We ran r2SCAN+rVV10 on C<sub>6</sub>H<sub>6</sub>Br<sub>2</sub>Cl<sub>2</sub>CuN<sub>4</sub> [C2/c] and found that its calculated band-gap energy is 1.20 eV.

When SnRh<sub>2</sub>Tl<sub>2</sub>O<sub>6</sub> [C2/m] is calculated with DFT-HSE06, the calculated band-gap energy is 1.92 eV.